| Crystal | System | Theory | Enthalpy difference with respect to the P21/c structure [meV per atom] |
|---|---|---|---|
| rutile (titania) | at a pressure of 7.5 GPa | CHGNet 0.3.0 (machine-learned potential) | -10.68 |